Simulation summary

2H-CuScO2 [No. 194] / r2SCAN's harmonic phonons / zero-point renormalization of the band gap at fixed lattice parameters (r2SCAN phonons) -290 meV / fixed-cell band-gap renormalisation at room temperature using r2SCAN phonons -372 meV